Simulation summary

Crystal	Space group	System	Theory	Remark	Result
LaNiAsO	P4/nmm	DFT-r2SCAN optimised crystal structure	HSE06 + Boltzmann transport with a constant mean free path	the same calculation in r2SCAN missed its lab check; the mean Hall coefficient's sign depends on the scattering that is assumed; so anisotropic that a polycrystal's value can lie far from the mean; numerically unsure, as it hardly conducts in one direction	normal Hall coefficient at 295 K (low field along a, negative for n-type conduction) 0.024 ×10⁻¹⁰ m³/C; low-field ordinary R_H (295 K, H ∥ c) -1.06 ×10⁻¹⁰ m³/C; orientationally averaged weak-field ordinary Hall coefficient at 295 K -0.337 ×10⁻¹⁰ m³/C
reaction AlH(acac)* → Al(acac)* + H* on Al/Co-terminated CoAl(110)	-	acac: acetylacetonate	harmonic transition-state theory on optB88-vdW//rev-vdW-DF2	the same calculation in rev-vdW-DF2 missed its lab check on barriers	log10 of the backward rate constant in site⁻¹ s⁻¹ at 300 °C and unit coverages 12.3
bare Si0.5Ge0.5(100) slab with surface dimers buckled in a p(2 × 2) pattern	-	N atom (in C2H6N; bonded to 2 C, and to Si of the surface) of reacted SiMe2(NMe2)2 (split into C4H12NSi (on Ge and Si) and C2H6N (on Si)), surface concentration Γ = 0.82 nm⁻²	PBEsol ΔSCF on r2SCAN+rVV10 geometries	not checked against measurements; one random arrangement of the alloy; other products may be lower	ΔE_b(N 1s) vs. N bound to 2 C and one Si in gaseous (CH3)2Si[N(CH3)2]2 -0.53 eV
gas-phase reaction AlH2F → AlH + HF	-	-	transition-state theory on ωB97M-V//PBE0-D3(BJ)	not checked against measurements	log10 of the high-pressure-limit rate constant in s⁻¹ at 200 °C -22.6; log10 of the high-pressure-limit rate constant in s⁻¹ at 300 °C -16.2; log10 of the high-pressure-limit rate constant in s⁻¹ at 400 °C -11.7
a-Al2O3	-	reaction Al-O + HBr → Al-Br + H-O of one molecule with one Al-O bond, one scissile bond of 1.72 Å chosen for a low-energy product, 4 O around the attacked Al, 3 Al around the leaving O at 127° and 148° to the scissile bond	rev-vdW-DF2 on r2SCAN+rVV10 geometries	the same calculation in r2SCAN+rVV10 missed its lab check on reaction energies; a learned potential made the glass; other bonds change too; the search is unsure in glasses with a metal; the molecule falls apart with no barrier; the attacked bond doesn't fully break	ΔE_r with respect to the isolated gas molecule and the empty glass host (exothermic if < 0) 0.08 eV
B2 TiBe	-	DFT-r2SCAN optimised crystal structure	PBEsol + Boltzmann transport with a constant mean free path	the same calculation in r2SCAN missed its lab check	ordinary low-field Hall coefficient R_H at 295 K (negative for electrons) 16.6 ×10⁻¹⁰ m³/C
Mo(110), with half a layer of O in threefold hollows (2×1)	-	surface Mo atom (bonded to H, O and 10 Mo; 1.2 Å below the adsorbate-free surface's top heavy atom; one of 2 alike) beside reacted AsH3 (split into AsH (on Mo) and 2 × H (on Mo)), coverage 0.89 per nm²	r2SCAN on r2SCAN+rVV10 geometries	other products may be lower	Mo Bader charge (ground state) 0.46 e; final-state partial charge on Mo from Bader analysis, including the charge of the core hole 0.01 e
amorphous In-Ga-Zn oxide (In:Ga:Zn = 1:1:4)	-	Zn atom (neighbours O at 1.96, 2.01 and 2.06 Å; H at 1.65 Å; nearest metal Zn at 2.91 Å; 1.65 Å from the defect) at interstitial H (charge -1; as H on metal; nearest metals Zn at 1.6 Å, Zn at 1.9 Å, Zn at 2.6 Å, Zn at 2.8 Å and Zn at 2.9 Å)	r2SCAN meta-GGA	not checked against measurements; a learned potential made the glass; usually not the lowest form at this charge; includes a lasting rearrangement of the glass; without the cell's charged background, about 0.2 eV higher per unit of positive charge; with the core hole its sign may differ	initial-state Zn 1s binding energy relative to the average for zinc in the defect-free film 0.55 eV; initial-state ΔBE(Zn 1s) vs. the same atom without the defect 0.27 eV
the gas-phase dissociative electron attachment e⁻ + AlHI → AlI⁻ + H	-	-	B2GP-PLYP-D3(BJ)//ωB97X-D3(BJ)	not checked against measurements	minimum energy thermochemically required for the reaction at 0 K 1.10 eV
Sn_Ta in a-Ta50C25N25	-	mean of the per-site values	r2SCAN meta-GGA	not checked against measurements; a learned potential made the glass; only 1 site gave a value; sites were chosen for an easy hop of the host's atom	binding energy to a neighboring Ta vacancy (positive = attractive) 0.15 eV; energy barrier for hopping into an adjacent Ta vacancy 0.10 eV; vacancy-mechanism activation energy referenced to Ta self-diffusion, ΔE_m − E_b with E_b positive for attraction -1.04 eV
clean MgO(100) slab	-	reaction Mg(hfac)2* + 2 H* (on O) → Mg vacancy holding 2 H + Mg(hfac)2(g) at a top Mg atom (originally bonded to 5 O), A = 1.41 nm² per surface cell	r2SCAN+rVV10	not checked against measurements; a state may be metastable; crowded by its periodic images	etch product desorption energy 3.14 eV
zircon (ZrSiO4)	-	gadolinium incorporated on the silicon sublattice (GdSi)	DD-RSH-CAM	a charge may not be stable; this method missed its lab check; 4f levels left out	(+/0) thermodynamic transition level above the valence band edge 2.71 eV; donor ionization energy (+/0) 5.27 eV; acceptor ionization energy (0/-) 2.72 eV; (0/-) thermodynamic transition level below the conduction band edge 5.26 eV